Simulation summary

3C-SiC (space group F-43m), Fᵢ defect, charge state +1, free-carrier scattering neglected | HSE06 (partly with r2SCAN force constants) + T-matrix and Boltzmann transport (remark: the same calculation in r2SCAN missed its lab check on dopants that give free carriers; the defect's scattering is probably a little low; may not be converged in the phonon mesh; from a small supercell, whose images affect the defect strongly; rough, as an atom is too loosely held to be harmonic) | n_defect for a 10% reduction in κL at 300 K 8.5e+18 per cm³ | n_defect for a 50% reduction in κL at 300 K 1.6e+20 per cm³